Simulation summary

Q: What does ωB97X-D3(BJ) give for the transition state of the gas-phase ligand exchange Ir(acac)(CO)2 + SiH2Cl2 → IrCl(CO)2 + SiH2ClOC(CH3)(CHC(CH3)(O)) (singlet path, step 1 of 2; acac: acetylacetonate)?
A: The magnitude of the imaginary wavenumber is 40 cm-1 and the sum of Hirshfeld charges on the atoms of the first reactant is 0.11 e.

Q: What does DFT (LDA) give for monoclinic P21/c HfO<sub>2</sub> co-doped with Al (6.25%) and V (6.25%) on the cation sublattice (fully relaxed, single Hf<sub>28</sub>Al<sub>2</sub>V<sub>2</sub>O<sub>64</sub> SQS) (remark: not checked against measurements)?
A: The pseudocubic short-axis length is 5.006 Å, the b<sub>pc</sub> (a<sub>pc</sub> ≤ b<sub>pc</sub> ≤ c<sub>pc</sub>) is 5.078 Å and the largest of the three pseudocubic cell lengths is 5.205 Å.

Q: What does LAK on r²SCAN geometries give for an O atom (bonded to 1 In and 2 Ga; 3.13 Å from the defect) at an O vacancy (charge 0; the missing O was bonded to 2 In and 1 Ga; nearest metals In at 1.8 Å, In at 2.3 Å, Ga at 2.6 Å, Ga at 3.0 Å and Ga at 3.3 Å) in amorphous In-Ga-Zn oxide (In:Ga:Zn = 3:2:1) (remark: such values missed their lab check; a learned potential made the glass; it may ionize in a larger cell)?
A: The ¹⁷O C_Q is 5.58 MHz.

Q: What does harmonic transition-state theory on rev-vdW-DF2 give for the reaction AlH(N(CH3)2)* → AlH* + N(CH3)2* on Al-terminated RuAl(100) (remark: this method missed its lab check on barriers)?
A: The log10 k<sub>fwd</sub> (s⁻¹) at 200 °C is 2.7, the log10 k<sub>fwd</sub> (s⁻¹) at 300 °C is 4.8, the log10 k<sub>fwd</sub> (s⁻¹) at 400 °C is 6.2 and the 300 °C reverse rate constant per site at unit coverages, log10(k/s⁻¹) is 10.1.

Task: estimate the B2GP-PLYP-D3(BJ)//ωB97X-D3(BJ) result for the capture of a free electron by vapor-phase NiCl<sub>2</sub>(NH<sub>3</sub>) with dissociation to NiCl<sub>2</sub>⁻ + NH<sub>3</sub> (remark: not checked against measurements).
Answer: minimum energy thermochemically required for the reaction at 0 K -2.20 eV

Task: estimate the PBEsol ΔSCF on r²SCAN+rVV10 geometries result for a C atom (bonded to 3 F, and to Ru of the surface) of intact adsorbed CF3 on Ru(0001) (clean surface) (coverage = 0.99/nm2) (remark: its lab check passed, but had no case like this).
Answer: BE(C 1s) relative to the Fermi edge with single-line experimental calibration 289.44 eV

Task: estimate the r²SCAN on r²SCAN+rVV10 geometries result for an O atom (bonded to Mo; accepting an H bond from O) of intact adsorbed MoOCl4 on hydroxylated α-Al<sub>2</sub>O<sub>3</sub>(0001) (15.3 bridging OH/nm²) (coverage = 0.73/nm2) (remark: a bond of the surface opens; less sure, as electrons probably drifted into a level that the hole pulls down).
Answer: Bader charge of O with the core hole (hole charge included) -0.53 e and core-hole-induced increase in the adsorbate's Bader electron count (overestimates CT) 0.38

Task: estimate the HSE06-D3(BJ)//r²SCAN+rVV10 result for the reaction Ru(tmm)(CO)3 → RuC7H6O3* (in which its C bonds to the surface's O; Ru(tmm)(CO)3 = tricarbonyl(trimethylenemethane)ruthenium) on hydroxylated ZrO<sub>2</sub>(-111) in the monoclinic phase, with 4.5 bridging OH/nm² (1.33 nm² surface unit cell) (remark: r2SCAN+rVV10 missed its lab check on barriers).
Answer: E<sub>a</sub> from the adsorbed state 0.82 eV and E<sub>TS</sub> relative to the separated reactants -0.06 eV